With a collision-limit estimate on ωB97M-V//PBE0-D3(BJ), we obtain for the gas-phase reaction LaCl → La + Cl (remark: not checked against measurements; spin-contaminated; a ground state's spin is unsure; spin-orbit coupling is treated only roughly) an upper-limit estimate of log10(k∞ / s⁻¹) at T = 200 °C of -41.0, an upper-limit estimate of log10(k∞ / s⁻¹) at T = 300 °C of -31.3 and an upper-limit estimate of log10(k∞ / s⁻¹) at T = 400 °C of -24.5. With rev-vdW-DF2, we obtain for an ordered monolayer of the aminosilane C10H17NSi (O-H* + R-SiMe2(NMe2) → O-SiMe2R* + HNMe2, R = phenyl) on (0001)-oriented α-Al2O3 with a hydroxylated surface (15.3 bridging OH sites/nm²) (areal density 3.41 nm⁻², 2-molecule supercell) (remark: includes a rearrangement of the surface) an average number of bonds anchoring the adsorbate to the surface of 1 per molecule and an average length of the bonds between the molecule's silicon and surface oxygen of 1.69 Å. With CCSD(T)//PBE0-D3(BJ), we obtain for the gas-phase reaction GeH3(iPr) → GeH2 + C3H8 (remark: the same calculation in ωB97M-V missed its lab check) a one-step enthalpy of the transition state relative to the reactants at 298 K of 239.8 kJ/mol. With LAK on r2SCAN geometries, we obtain for an H atom (neighbours In at 1.84 Å (which has 3 O), In at 1.96 Å (5 O); nearest O at 2.65 and 2.68 Å) at an O vacancy holding two H (charge +2; as one H on metal and a hydroxyl; the missing O was bonded to 2 In and 1 Zn; nearest metals In at 2.1 Å, Zn at 2.1 Å, In at 2.2 Å, Ga at 2.9 Å and Zn at 3.4 Å) in amorphous InGaZnO4 (cooled at 3 K/ps) (remark: such values missed their lab check, which had only other elements; a learned potential made the glass) a quadrupolar coupling C_Q(²H) of 0.063 MHz and an EFG asymmetry parameter η of 0.23. Calculations on chlorine loss from adsorbed MoO2Cl2 (MoO2Cl2* → MoO2Cl* + Cl*) on the Mo/Si-terminated (110) slab of tetragonal MoSi2 with rev-vdW-DF2 (remark: it probably has a faster way to split) yield a Mo–Cl distance in the transition state, breaking bond of 3.23 Å, a ν_imag of the transition state (magnitude, slab frozen) of 73 cm^-1, a total net Bader charge of the adsorbed species in the TS geometry of -1.65 e and a zero-point energy correction to the forward activation energy of -0.03 eV. With B2GP-PLYP-D3(BJ)//ωB97X-D3(BJ), we obtain for the gas-phase dissociative electron attachment e⁻ + Mo(CO)5(PMe3) → Mo(CO)4(PMe3)⁻ + CO (remark: not checked against measurements) a thermochemical threshold at 0 K of 0.40 eV. With DD-RSH-CAM, we obtain for the point defect Cl(Se) in gamma-indium monoselenide (lattice site of multiplicity 3 and Wyckoff letter a, bonded to 3 In, bond lengths averaging 2.65 Å) (remark: a charge may not be stable; a further charge may be stable; this method missed its lab check) a max. stable charge state q of 1 e and a lower end of the stable charge-state range of -1 e. Calculations on Ta(OH)2⁻ formation by electron attachment to gas-phase TaO(OH)2 with loss of a neutral oxygen atom with B2GP-PLYP-D3(BJ)//ωB97X-D3(BJ) (remark: not checked against measurements; spin-contaminated) yield a thermochemical threshold at 0 K of 7.59 eV.